{"compound": "Pnma ZrGe(110) on P4/nmm Bi2OS2(001)", "method": "r²SCAN+rVV10", "remark": "this method failed a lab check: work of separation", "work of separation [J m-2]": 1.47}
{"compound": "K₂HgO₂(001)/Ta₂O₅(110) heterojunction, lattice match 2", "method": "r²SCAN+rVV10 with HSE06 band edges", "barrier height for holes going from K₂HgO₂ to Ta₂O₅ [eV]": 0.290, "barrier height for electrons going from Ta₂O₅ to K₂HgO₂ [eV]": -1.11}
{"compound": "InSb(110) covered by BaAl₂O₄(0001), lattice match 2", "method": "r²SCAN+rVV10", "work of separation [J m-2]": 0.559, "shortest distance across the interface [Å]": 2.29, "interfacial dipole [eV]": -0.523}
{"compound": "MgAg(100) covered by TiSi₂(111) [Fddd], lattice match 4", "method": "r²SCAN+rVV10", "work of separation [J m-2]": 1.84, "shortest distance across the interface [Å]": 2.46, "work function difference (TiSi₂ minus MgAg) [eV]": 0.290}